Simulation summary

1. alpha-ZrNCl (space group Pmmn): DFT-r2SCAN smallest splitting between the lowest and next conduction bands near the conduction band minimum 1.06 eV, minimum VB1–VB2 splitting over states near the VBM 0.95 eV, energy of the lowest opposite-spin conduction state above the conduction band minimum 0.00 eV, energy separation between the VBM and the opposite-spin valence band edge 0.00 eV, r2SCAN hole effective mass averaged in the layer plane 0.49 m₀
2. CsSb2I5Cl2 (space group Fmm2): r²SCAN+rVV10 smallest splitting between the lowest and next conduction bands near the conduction band minimum 0.04 eV, minimum VB1–VB2 splitting over states near the VBM 0.06 eV, max(⟨me*⟩, ⟨mh*⟩) 0.27 m₀
3. Sr3Sc2O5I2 (space group Cmcm): r²SCAN+rVV10 smallest splitting between the lowest and next conduction bands near the conduction band minimum 0.12 eV, minimum VB1–VB2 splitting over states near the VBM 0.00 eV, energy of the lowest opposite-spin conduction state above the conduction band minimum 0.00 eV, energy separation between the VBM and the opposite-spin valence band edge 0.00 eV, max(⟨me*⟩, ⟨mh*⟩) 1.22 m₀, heavier-to-lighter carrier mean effective mass ratio 1.39
4. Cs2NiO2 (space group I4/mmm): r²SCAN+rVV10 smallest splitting between the lowest and next conduction bands near the conduction band minimum 0.00 eV, minimum VB1–VB2 splitting over states near the VBM 0.01 eV
5. GeBrCl4 (space group P-3): DFT-r2SCAN smallest splitting between the lowest and next conduction bands near the conduction band minimum 2.07 eV, minimum VB1–VB2 splitting over states near the VBM 0.00 eV, limited m*_DOS for electrons (r2SCAN) 1.74 m₀
6. W3Se4S2 (space group P-6m2): DFT-r2SCAN smallest splitting between the lowest and next conduction bands near the conduction band minimum 0.99 eV, minimum VB1–VB2 splitting over states near the VBM 0.01 eV, mean in-plane me* (r²SCAN) 0.30 m₀
7. Y2Se3Br (space group C2/m): DFT-r2SCAN smallest splitting between the lowest and next conduction bands near the conduction band minimum 1.07 eV, minimum VB1–VB2 splitting over states near the VBM 0.12 eV, lightest in-plane electron effective mass (r2SCAN) 0.19 m₀, r²SCAN intralayer electron mass anisotropy ratio (heaviest/lightest direction) 67.0
8. Ca2InTa3O10 (space group P4/mmm): DFT-r2SCAN smallest splitting between the lowest and next conduction bands near the conduction band minimum 0.24 eV, minimum VB1–VB2 splitting over states near the VBM 0.58 eV, energy of the lowest opposite-spin conduction state above the conduction band minimum 0.00 eV, energy separation between the VBM and the opposite-spin valence band edge 0.00 eV
9. Zr2N2ICl (space group R3m): r²SCAN+rVV10 smallest splitting between the lowest and next conduction bands near the conduction band minimum 1.17 eV, minimum VB1–VB2 splitting over states near the VBM 0.00 eV, mean valence-band hole mass parallel to the layers 0.46 m₀